Computed values

Task: estimate the PBEsol on r2SCAN geometries result for Ge migration by the vacancy mechanism in CuAl2 in I4/mcm (on Al's site, paired with a vacancy of Al) (remark: not checked against measurements; activation energies built on it missed their lab check).
Answer: migration barrier (along [001]) 0.75 eV, upper bound on the migration barrier (within the (110) plane) 0.75 eV, upper bound on the migration barrier (in all three dimensions) 1.07 eV and top of the highest hop in which the guest moves (above the lowest guest-vacancy pair) 0.75 eV

Q: What does RPBE on r2SCAN geometries give for Ti vacancy hopping in titanium (Ti) in P63/mmc, No. 194 (host-atom diffusion) (remark: not checked against measurements)?
A: The migration barrier (in all three dimensions) is 0.57 eV.

Task: estimate the optB86b-vdW on r2SCAN geometries result for diffusion of interstitial Ti in zirconium nitride (ZrN) in Fm-3m, No. 225 (remark: not checked against measurements).
Answer: migration barrier (in all three dimensions) 0.65 eV and solution energy at the highest saddle (against bulk Ti) 8.68 eV

Q: What does r²SCAN give for Fe migration by the vacancy mechanism in wurtzite GaN in P63mc (path: the lowest for long-range travel within one plane, on Ga's site, paired with a vacancy of Ga, charge -3) (remark: not checked against measurements)?
A: The migration barrier is 2.05 eV.

Task: estimate the r²SCAN result for the aluminum vacancy on the aluminum-terminated (101) face of Al4Ca (I4/mmm) (unreconstructed surface, lowest-energy termination) (remark: this method missed its lab check on pure metals' adatoms; this ideal face wouldn't be stable in equilibrium).
Answer: migration barrier (along [010]) 0.03 eV, activation energy of diffusion, formation plus migration (along [010], stoichiometric crystal at 300 °C) 0.47 eV, migration barrier (across [010]) 0.60 eV and activation energy of diffusion, formation plus migration (across [010], stoichiometric crystal at 300 °C) 1.05 eV

Q: What does PBEsol on r2SCAN geometries give for W diffusion via vacancies in vanadium nitride (VN) in P-6m2, No. 187 (on the V sublattice, in a pair with one V vacancy) (remark: not checked against measurements; activation energies built on it missed their lab check)?
A: The migration barrier (along [001]) is 3.65 eV, the upper bound on the migration barrier (in all three dimensions) is 4.16 eV and the top of the highest hop in which the guest moves (above the lowest guest-vacancy pair) is 3.65 eV.

Q: What does PBEsol give for the V adatom on Si/V-terminated C40 VSi2(0001) (ideal cut) (remark: the same calculation in r2SCAN missed its lab check on pure metals' adatoms; its lowest form is V on Si's site plus Si adatom; a lower path may exist; uses lower magnetic states in which it wasn't relaxed; this ideal face wouldn't be stable in equilibrium; the path runs obliquely to this direction)?
A: The migration barrier (along the slower of two perpendicular surface axes) is 2.03 eV, the activation energy of diffusion, formation plus migration (along the slower of two perpendicular surface axes, stoichiometric crystal at 300 °C) is 3.13 eV, the migration barrier counted from the lowest metastable state on its path (along the slower of two perpendicular surface axes) is 1.60 eV, the saddle-point energy relative to the unreconstructed defect (along the slower of two perpendicular surface axes) is 0.71 eV, the migration barrier (along the faster of two perpendicular surface axes) is 2.03 eV and the activation energy of diffusion, formation plus migration (along the faster of two perpendicular surface axes, stoichiometric crystal at 300 °C) is 3.13 eV.

Q: What does r²SCAN give for diffusion of the interstitial N along the Σ5 (210)[001] symmetric tilt grain boundary in L12 Al3Sc (remark: not checked against measurements)?
A: The migration barrier (along [001]) is 0.92 eV, the migration barrier (along [1-20]) is 1.08 eV, the migration barrier in the easiest direction minus the bulk's is -0.15 eV and the migration barrier in the easiest direction minus the bulk's, plus the segregation energy is -0.90 eV.

Task: estimate the RPBE on r2SCAN geometries result for Ru diffusion via vacancies in hafnium nitride (HfN) in Fm-3m, No. 225 (substitutional on the N site, paired with V_N) (remark: not checked against measurements; activation energies built on it missed their lab check).
Answer: migration barrier (in all three dimensions) 2.81 eV and top of the highest hop in which the guest moves (above the lowest guest-vacancy pair) 1.87 eV

Q: What does HSE06 give for diffusion of the interstitial H along the Σ5 (001) twist grain boundary in diamond-cubic Si (charge state 0) (remark: not checked against measurements; a lower path may exist)?
A: The migration barrier (along [310]) is 0.77 eV, the migration barrier in the easiest direction minus the bulk's is 0.37 eV and the migration barrier in the easiest direction minus the bulk's, plus the segregation energy is -0.35 eV.

Q: What does PBEsol give for Br migration by the interstitial mechanism in HfO2 in Pca21 (path: the lowest for long-range travel along one line, charge +1) (remark: not checked against measurements)?
A: The migration barrier is 0.78 eV.

Task: estimate the PBEsol result for an Al(i) center in CuAl in C2/m, No. 12 (unit cell angle β = 125°) (remark: the same calculation in r2SCAN missed its lab check on diffusion in compounds; its lowest form is Al on Cu's site plus Cu interstitial; the path runs obliquely to this direction).
Answer: migration barrier (along a) 1.10 eV, activation energy of diffusion, formation plus migration (along a, stoichiometric crystal at 300 °C) 2.06 eV and migration barrier counted from the lowest metastable state on its path (along a) 0.51 eV